First-principles data

According to r²SCAN, a Ga atom (bonded to 5 O; 2.65 Å from the defect) at interstitial H (charge -1; as a hydroxyl; nearest metals In at 2.5 Å, Ga at 2.6 Å, In at 2.8 Å, In at 2.8 Å and Zn at 2.9 Å) in amorphous InGaZnO4 of low density (5.53 g/cm³) (remark: such values missed their lab check; a learned potential made the glass; it may ionize in a larger cell; metals trap two of the electrons, and in HSE06 such forms are almost never as stable as charge +1; the sign means little, as η is near 1) has a quadrupole interaction constant C_Q of the ⁷¹Ga nucleus of 12.7 MHz and an EFG asymmetry parameter η of 0.97.